First-principles data

TiMoSSe3 in P3m1, neutral Vac(Ti) center (next to 6 Se), 36-atom cell, chemical potentials of the pure elements / vdW-DF-cx (remark: doubtful: it includes the strain energy of another functional's geometry) / ΔEf 4.7 eV
ruthenium cobalt nickel silicide RuCoNi2Si8 in P4/mmm, neutral Co(i) center, 24-atom cell, chemical potentials of the pure elements / MACE-MPA-0 (machine-learned potential) / ΔEf -0.2 eV